DFT results

Within ωB97M-V/C-PCM//B3LYP-D4, the Si–O bond-breaking reaction of Si(OH)3-OZr(OH)3 (a molecular model of zirconium silicate) with HF and H3O⁺ acting together in water (3 extra explicit H2O, [preassociated etchant] = 1 M, associative mechanism) (remark: this method missed its lab check; the metal has fewer neighbors than in many solids, so may react far more easily than its film; the metal may hold too few waters; forms with a further bridge, which can be much lower, were left out) is found to have an overall free-energy barrier ΔG‡ (25 °C, largest climb from the reactants or any earlier minimum) of 42.4 kJ/mol and a lg(k/s⁻¹) per bond from Eyring theory at 25 °C and c(preassociated etchant) = 1 mol/L of 5.4.
a shorted capacitor of polar (Pca21) Hf0.5Zr0.5O2 (001) between W(110) electrodes (8 cation planes thick, ordered alloy, bcc W strained to fit the film, single domain, polarization counted from cubic fluorite, with Si in place of all the outermost cations at its top interface, polarized toward the top interface) was studied in TASK on r2SCAN+rVV10 geometries (remark: the same calculation in HSE06 missed its lab check), where its electron Schottky barrier height with polarization pointing away from the interface equals 1.84 eV, its electron Schottky barrier height with polarization pointing toward the interface equals 1.51 eV, its p-type Schottky barrier with polarisation pointing away from the interface equals 3.51 eV and its p-type Schottky barrier with polarisation pointing towards the interface equals 3.84 eV.
the wet-etch step in which HF and H3O⁺ in water jointly break the Sc-N bond of the ScN cluster model Sc(OH)2(H2O)-NHSc(OH)2(H2O) (route starting with metal binding of the new group, in 1 M pre-associated etchant with 3 extra explicit solvent waters) was studied in ωB97M-V/SMD//B3LYP-D4 (remark: this method missed its lab check; rough, as its top isn't a saddle; the metal has fewer neighbors than in many solids, so may react far more easily than its film; the metal may hold too few waters; ωB97M-V's barriers on metals are below measured ones; forms with a further bridge, which can be much lower, were left out), where its gas-phase electronic energy component of the Gibbs free energy of activation at 25 °C equals 93.9 kJ/mol, its implicit-solvent correction to the activation free energy at 25 °C equals -26.4 kJ/mol, its ZPE contribution to ΔG‡ at 25 °C equals -0.7 kJ/mol, its thermal enthalpy contribution to ΔG‡ at 25 °C equals -1.6 kJ/mol and its entropic component of the activation free energy (−TΔS, 25 °C) equals 3.1 kJ/mol.
Within rev-vdW-DF2 on r2SCAN+rVV10 geometries, one He atom in normal-density SiO2 continuous random network generated by bond switching (in the ring of 9 Si and 9 O forming one cell's limiting constriction, whose centre lies 2.1 Å from the nearest atom of the undistorted network, shortest contact 2.32 Å for He···O) (remark: the same calculation in r2SCAN+rVV10 missed its lab check on average over such films; the glass is a bond-switching model) is found to have a gas permeation barrier, taken as the maximum insertion energy along the easiest path through the glass with respect to the free gas of 0.31 eV and a migration energy Em (deepest site to the peak of the lowest-barrier path across the glass) of 0.36 eV.
Within HSE06 on r2SCAN geometries, a Ga atom (bonded to 4 O; 2.54 Å from the defect) at interstitial H (charge -1; as a hydroxyl; nearest metals Zn at 2.4 Å, Ga at 2.5 Å, In at 2.7 Å, In at 2.7 Å and In at 2.7 Å) in non-crystalline In–Ga–Zn oxide with [In]:[Ga]:[Zn] = 2:1:3 (remark: such values missed their lab check; a learned potential made the glass; metals trap two of the electrons, and in HSE06 such forms are almost never as stable as charge +1; includes a lasting rearrangement of the glass) is found to have a C_Q (e²qQ/h) of ⁷¹Ga of 15.2 MHz.
Within r2SCAN with semicore states, an O atom (bonded to 4 In at 2.09 to 2.19 Å) in non-crystalline In–Ga–Zn oxide with [In]:[Ga]:[Zn] = 3:1:2 (pristine, quenched model 4) (remark: such values missed their lab check; a learned potential made the glass) is found to have a ¹⁷O quadrupolar coupling constant C_Q of 2.26 MHz.
One H2O molecule in amorphous Al2SiO5 (at one cell's lowest site, centred 2.09 Å from the nearest atom of the undisturbed glass, closest contact H to O 1.47 Å, at rest) was studied in r2SCAN+rVV10 (remark: a learned potential made the glass; bonds of the glass change; for the intact gas, which may also react with the glass), where its highest harmonic vibrational wavenumber of the guest in the rigid glass equals 3180 cm-1, its 2nd highest harmonic frequency of the guest (host atoms fixed) equals 2870 cm-1, its rigid-host harmonic frequency ω of guest mode 3 (in descending order of frequency) equals 1650 cm-1, its rigid-host harmonic frequency ω of guest mode 4 (in descending order of frequency) equals 950 cm-1, its rigid-host harmonic frequency ω of guest mode 5 (in descending order of frequency) equals 920 cm-1 and its rigid-host harmonic frequency ω of guest mode 6 (in descending order of frequency) equals 740 cm-1.
Within RPBE, the migration of a substitutional Hf impurity atom into a neighboring V_Al in cubic Al (Fm-3m, cubic) (2.83 Å hop along (0, 0.5, 0.5) in fractional coordinates) (remark: not checked against measurements) is found to have a saddle-point energy relative to the initial state of 1.04 eV.
Within r2SCAN+rVV10, an unsupported 8-cation-layer (101) slab cleaved from ferroelectric o-ZrO2 (Pca21) (polar axis along c, 4 H2O adsorbed on each surface per 37 Å² cell) (remark: not checked against measurements; it may have no barrier to the lower form; only metastable) is found to have a Δd_1,2/d_bulk (cation layers counted from the positive-polarization face) of -6.1 %, a Δd_2,3/d_bulk (cation layers counted from the positive-polarization face) of 2.3 %, a Δd_3,4/d_bulk (cation layers counted from the positive-polarization face) of 1.5 %, a Δd_4,5/d_bulk (cation layers counted from the positive-polarization face) of 0.7 %, a Δd_5,6/d_bulk (cation layers counted from the positive-polarization face) of 1.2 % and a Δd_6,7/d_bulk (cation layers counted from the positive-polarization face) of 0.7 %.
polar orthorhombic HfO2 (space group Pca2_1) with 6.25% of the cations replaced by Lu and 6.25% by Nb (zero pressure, single Hf28Lu2Nb2O64 SQS realization, lowest switching path found with all atoms free to move independently, 32 f.u.) was studied in HSE06 on r2SCAN+rVV10 geometries, where its calculated band gap (at the transition state) equals 4.64 eV.
Within transition-state theory on r2SCAN+rVV10 (no better than guessing on published processes), the initial uptake of pentakis(dimethylamido)tantalum after the inhibitor aniline (100 Pa; a layer with a one-molecule gap in each cell wherever it stays) on pair of bare Ru(0001) and, as its reference, amorphous SiO2 with 4.1 OH/nm² (partial pressure of the precursor: 10 Pa) (remark: this method missed its lab check on sticking probabilities; first steps on ideal surfaces, not a film's selectivity; one patch of a glass that a learned potential made; the slab has a lower form; this approach missed its lab check on selectivity; uptake on Ru(0001) may be too high) is found to have a log10 of the uptake selectivity for Ru(0001) over SiO2 (ratio of rates) at 150 °C of 0.0, a log10 of the uptake selectivity for Ru(0001) over SiO2 (ratio of rates) at 250 °C of -0.4 and a log10 of the uptake selectivity for Ru(0001) over SiO2 (ratio of rates) at 350 °C of -1.7.
One H2 molecule in hydrogenated amorphous SiC with 42 atomic percent hydrogen (simulated as Si40C44H60) (diffusion bottleneck in a single cell, its center 1.78 Å from the closest atom of the guest-free glass, closest contact d(H···H) = 1.68 Å) was studied in r2SCAN+rVV10 (remark: the glass is a bond-switching model), where its length of the diffusive jump over the energy barrier equals 3.9 Å, its largest net host-atom displacement for the hop across the barrier equals 0.1 Å, its ETS − E(shallower site) for that single hop at coarser settings equals 0.42 eV and its hopping barrier for that one jump from its deeper minimum, using coarser settings equals 0.48 eV.
cubic Ge (Fd-3m, cubic) (uniaxial tension along [111] superimposed on a constant hydrostatic pressure of 8 GPa, other stress components relaxed, stress and strain relative to the hydrostatic state) was studied in DFT-r2SCAN, where its transverse strain along [1-10] at 15% tensile strain equals -2.3 %, its transverse strain along [1-10] at 17.5% tensile strain equals -2.9 %, its transverse strain along [1-10] at 20% tensile strain equals -3.4 %, its transverse strain along [1-10] at 22.5% tensile strain equals -3.9 % and its transverse strain along [1-10] at 25% tensile strain equals -4.7 %.
Within HSE06 on r2SCAN geometries, an O atom (neighbours Ga at 1.84 Å (which has 4 O), In at 2.15 Å (5 O), In at 2.16 Å (6 O); 3.11 Å from the defect) at an O vacancy holding one H (charge -1; as H on metal; the missing O was bonded to 2 In and 1 Ga; nearest metals Ga at 1.5 Å, In at 1.7 Å, In at 2.3 Å, Ga at 3.8 Å and In at 3.9 Å) in non-crystalline In–Ga–Zn oxide with [In]:[Ga]:[Zn] = 2:1:1 (remark: such values missed their lab check; a learned potential made the glass; metals trap two of the electrons, and in HSE06 such forms are almost never as stable as charge +1) is found to have a ¹⁷O quadrupolar coupling constant C_Q of -4.13 MHz and a ηQ of 0.80.
the fourth transition state in the aqueous cleavage of the Sn-O bond of Sn(OH)3-OGa(OH)2(H2O) (a cluster model of an oxide of In, Ga, Zn or Sn, such as IGZO or ITO) by H2O2 (keeping its O-O bond) (3 further explicit waters, etchant at 1 mol/L, a path on which the metal first binds the new group; at this point: Sn-O breaks) was studied in B3LYP-D4/C-PCM, where its Sn–O(leaving group) distance equals 3.321 Å and its imaginary frequency magnitude equals 73 cm-1.
The reaction Al* + 3 F* + 2 HBr(g) → Al vacancy + AlFBr2(g) + 2 HF(g) at a top Al atom (originally bonded to 5 F) on a-AlF3 (surface area of 1.39 nm² per cell) was studied in rev-vdW-DF2//r2SCAN+rVV10 (remark: r2SCAN+rVV10 missed its lab check on which materials etch; one site of one small amorphous model), where its overall reaction energy per removed atom equals 4.18 eV.
Within dielectric-dependent range-separated hybrid r2SCAN, a lone Se adatom on free-standing phosphorene-like (puckered) monolayer SnSe is found to have a stable charge state at midgap Fermi level of 0.00 e, a highest stable charge state of 2 e and a minimum stable charge state of -2 e.
Within one-shot HSE06 on r2SCAN+rVV10 orbitals and geometries, a slab model of the tetragonal HfO2 (101) surface (P42/nmc, free-standing, 6 cation layers) (indexed on a 3.6 × 3.6 × 5.2 Å cell, bare, doped with 1 Zr for Hf per 45 Å² cell, dopants in the second cation layer) (remark: not checked against measurements; the doped film is only metastable) is found to have a solution energy (taking up monoclinic ZrO2 and giving off monoclinic HfO2) of -0.046 eV per Zr.
An isolated 1.77 nm thick (001) slab of tetragonal NbAs (I4_1md, tetragonal) (12 atomic layers thick, inequivalent surfaces, Nb-terminated top covered by an ordered oxygen overlayer at 8.3 atoms nm⁻², T = 300 K, current ∥ the more conductive in-plane ⟨100⟩ axis) was studied in PBEsol on rescaled r2SCAN geometries (remark: not checked against measurements), where its G_ball/W equals 5.84 G₀/nm, its ballistic electrical conductance divided by cross-section area equals 0.258 ×10¹⁵ S/m², its ballistic conductance per unit area relative to bulk equals 4.75, its σ/σ_bulk in the constant relaxation time approximation with τ = τ_bulk equals 4.27 and its ballistic conductance normalised by that of the bare film for the same transport direction equals 0.785.
Within scalar-relativistic r2SCAN, the cobalt–selenium neutral-atom pair in isolation (for the lowest-energy unrestricted determinant found) is found to have a ⟨S²⟩(R = 1.2 Å) of 3.76, a ⟨S²⟩(R = 1.3 Å) of 0.76, a ⟨S²⟩(R = 1.4 Å) of 3.77, a ⟨S²⟩(R = 1.5 Å) of 3.77, a ⟨S²⟩(R = 1.6 Å) of 3.77 and a ⟨S²⟩(R = 1.8 Å) of 3.77.
Within ωB97M-V//PBE0-D3(BJ), the gas-phase reaction CoCp(CO)(NH3) → CoCp(NH3) + CO (remark: this method missed its lab check; a ground state's spin is unsure) is found to have a bond dissociation enthalpy, ΔH_298 of 97.6 kJ/mol, a reaction Gibbs free energy at 298 K and 1 bar of 56 kJ/mol, a reaction Gibbs free energy at 500 K and 1 bar of 26 kJ/mol and a reaction Gibbs free energy at 700 K and 1 bar of -2 kJ/mol.
Within scalar-relativistic CCSD(T), an isolated pair of neutral Cu and La atoms (lowest electronic state found, relative to the separate atoms) (remark: not checked against measurements) is found to have a V(r = 0.45 Å) of 3200.3 eV, a V(r = 0.5 Å) of 2289.7 eV, a V(r = 0.6 Å) of 1264.9 eV, a V(r = 0.7 Å) of 737.5 eV, a V(r = 0.8 Å) of 435.8 eV and a V(r = 0.9 Å) of 257.3 eV.
P at the N position in β-Si3N4 (P6_3/m, hexagonal) (charge +2, on the N site with 3 Si at 1.73 Å, atom: Si with 3 N at 1.69 to 1.71 Å and 1 P at 2.19 Å, 2.2 Å from the defect) was studied in r2SCAN ΔSCF (remark: such values missed their lab check; the frozen core may make Si's shifts 10 to 20% too large), where its Si 2p core-electron binding energy shift (ΔCEBE) relative to the pristine lattice equals 0.80 eV, its Si 2p initial-state CLS vs. defect-free bulk equals 1.01 eV and its final-state contribution to the Si 2p core-level shift relative to the perfect crystal equals -0.21 eV.
Within DFT-r2SCAN, an O atom (bonded to 3 In; 2.35 Å from the defect) at interstitial H (charge -1; as a hydroxyl; nearest metals Zn at 2.3 Å, Zn at 2.5 Å, In at 2.7 Å, In at 2.9 Å and In at 2.9 Å) in non-crystalline In-Zn oxide of metal composition In:Zn = 2:1 (remark: such values missed their lab check; a learned potential made the glass; it may ionize in a larger cell; metals trap two of the electrons, and in HSE06 such forms are almost never as stable as charge +1; includes a lasting rearrangement of the glass) is found to have a ¹⁷O quadrupolar coupling constant C_Q of 3.22 MHz and a ηQ of 0.71.